## KCaZrTaO6 (space group F-43m)
SevenNet-l3i5 (machine-learned potential) results
volume per atom: 13.8 Å^3/atom

## ordered AlP0.5Sb0.5 (space group R3m)
SevenNet-l3i5+D3(BJ) (machine-learned potential) results
volume per atom: 24.3 Å^3/atom